ZrPd₄Pt₄ (Cm, #8) | EAM (force field) | VRH shear modulus G 37.19 GPa | modulus of elasticity (Hill average) 105.3 GPa | highest zone-center phonon frequency of the computed cell 213.2 cm^-1 | mixing energy relative to ZrPt₈ and ZrPd₈ in the I4/mmm structure 5.192 meV per atom | ν (Hill average) 0.416 | vL (polycrystal) 4.134 km/s
AgTaCl₆ (R3̄, #148), -0.75% equibiaxial strain in (0001) | HSE | lattice parameter a 6.454 Å | unit-cell edge length c 17.67 Å | mass per unit volume 3.919 g/cm^3 | average nearest-neighbor distance 2.409 Å | min. Cl–1NN distance 2.354 Å | longest Cl bond length in the first coordination shell 2.354 Å
Al2In3P4Sb (R3m) | r²SCAN | mass per unit volume 4.242 g/cm^3 | average nearest-neighbor distance 2.481 Å | lattice parameter a 4.133 Å | unit-cell edge length c 51.14 Å | first-shell ⟨d⟩ at the In site 2.574 Å
CoTe₅ (P2/m, #10), under 3 GPa | HISS | cell volume per atom 26 Å^3/atom
chalcopyrite silver gallium diselenide, uniaxially strained by +2.4% along [110] | r²SCAN | E_strain 2.275 meV per atom | stress along the uniaxial loading direction (positive for tension) 1.212 GPa
Cd3ZnS3Te (Pm), +1% biaxial strain in the (010) plane | Stillinger-Weber (force field) | cell volume per atom 26 Å^3/atom
CdHg₂Zn₃S₆ (Pmm2, #25), in the CdHg₂Zn₃Se₆ lattice | TASK | calculated band gap 1.7 eV
lead titanium oxide (R3m, #160), in the PbHfO₃ lattice | GGA-PBEsol | calculated band gap 2.8 eV
ordered YTaGe₀.₅Si₀.₅ (P4mm, #99) | HSE | density of states N(E) averaged over approximately EF ± 0.2 eV 0.827 states/eV per atom
Cd₂PbSSeTe (I4mm, #107) | DFT-LDA | calculated band gap 0.0 eV
AgHS (Aem2), +0.75% biaxial strain in the (100) plane | HSE06+D3 | lattice parameter a 4.662 Å | cell length b 7.630 Å | unit-cell edge length c 6.467 Å | mass per unit volume 4.070 g/cm^3 | average nearest-neighbor distance 1.689 Å | min. Ag–1NN distance 2.370 Å
CuNiGe₃O₈ (Cm, #8) | r²SCAN+rVV10 | cell volume per atom 10 Å^3/atom
TiPtS₂Te₂ (P3m1, #156), in the SnPtS₂Te₂ lattice | r²SCAN+rVV10 (remark: doubtful: it relaxed to a cell whose proportions differ from the given one's by over 8%) | density of states N(E) averaged over approximately EF ± 0.2 eV 0.727 states/eV per atom
β-cristobalite silicon(IV) oxide (I4̄2d, #122) | r²SCAN | S-wave velocity of the polycrystalline material 3.847 km/s | Debye temperature (elastic) 504.0 K [observed: SiO2 (amorphous): transverse speed of sound 3.76 km/s; SiO2 (quartz, P3121): Debye temperature 586 K (single crystal)]
ordered Ta₀.₅Nb₀.₅Mo₃ (P4/mmm, #123) | r²SCAN | lattice parameter a 4.500 Å | unit-cell edge length c 6.370 Å | mass per unit volume 10.93 g/cm^3 | average nearest-neighbor distance 2.756 Å | min. Nb–1NN distance 2.755 Å | longest Nb bond length in the first coordination shell 2.755 Å
MgZnO2 (P-4m2), at 4.5 GPa | HSE | calculated band gap 3.7 eV [observed: Mg0.5Zn0.5O (alloy): band gap 4.5 eV (film, metastable solid solution)]